Computed values

Cs2CoCl4F2 (space group I4/mmm) | LDA+U (remark: doubtful: it includes the strain energy of another functional's geometry) | Cs₂CoF₆–Cs₂CoCl₆ mixing energy (Fm3̄m endmembers as reference): 10.11 meV/atom
CoCs₂ClF₅ (space group I4mm) | LDA+U (remark: doubtful: it includes the strain energy of another functional's geometry) | Cs₂CoF₆–Cs₂CoCl₆ mixing energy (Fm3̄m endmembers as reference): 35.71 meV/atom
Cs2CoCl5F (space group I4mm) | r²SCAN (remark: doubtful: the reference from which the result counts may be unsound) | Cs₂CoF₆–Cs₂CoCl₆ mixing energy (Fm3̄m endmembers as reference): 6.072 meV/atom